Within MACE-MPA-0 (machine-learned potential), v_Au^× in La2AuZnSi2 (P-6m2, hexagonal) (24-atom cell, from the pure elements) is found to have a formation energy E_f of 1.9 eV.
V_In^× (site 5 of 5) in ordered InP0.8Sb0.2 (Cm, monoclinic) (30-atom cell, from the pure elements) was studied in LDA (remark: doubtful: it includes the strain energy of another functional's geometry), where its formation energy E_f equals 4.1 eV.
A neutral Fe vacancy in FeCo2Pt (P4/mmm) (32-atom cell, from the pure elements) was studied in PBEsol, where its formation energy E_f equals 2.2 eV.
Ru_Hf^× in Hf4Ru7Ge6 (Im-3m, cubic) (34-atom cell, from the pure elements) was studied in PET-OMAD-S (machine-learned potential), where its formation energy E_f equals 3.9 eV.
Within r²SCAN, B_i^× in PdCo7Si2Ge2 (Pm, monoclinic) (24-atom cell, from the pure elements) is found to have a formation energy E_f of 1.3 eV.
Within r2SCAN+D3(BJ)-ATM, v_W^× (site 1 of 2) in W2Ru3Ir3 (Pm, monoclinic) (32-atom cell, from the pure elements) (remark: doubtful: it includes the strain energy of another functional's geometry) is found to have a formation energy E_f of 4.6 eV.
Within PET-OMat-S (machine-learned potential), v_Ni^× (site 5 of 7) in PtNi14Cu (Amm2, orthorhombic) (48-atom cell, from the pure elements) is found to have a formation energy E_f of 1.5 eV.
Within HSE06, v_Mg^× in MgY2S4 (Cmc2_1, orthorhombic) (28-atom cell, from the pure elements) (remark: doubtful: it includes the strain energy of another functional's geometry) is found to have a formation energy E_f of 6.6 eV.